DFT results

## low-density amorphous InGaZnO<sub>4</sub> (5.53 g/cm³), In atom (bonded to 6 O; to 5 O without the defect; 2.61 Å from the defect) at interstitial H (charge -1; as a hydroxyl; nearest metals Zn at 2.3 Å, In at 2.5 Å, In at 2.6 Å, In at 3.0 Å and Ga at 3.5 Å)
r²SCAN results
remark: not checked against measurements; a learned potential made the glass; metals trap two of the electrons, and in HSE06 such forms are almost never as stable as charge +1; includes a lasting rearrangement of the glass; without the cell's charged background, about 0.2 eV higher per unit of positive charge; with the core hole its sign may differ
In 1s binding energy shift in the initial-state approximation, relative to the In mean in the pristine film: -0.78 eV
initial-state ΔBE(In 1s) vs. the same atom without the defect: -0.54 eV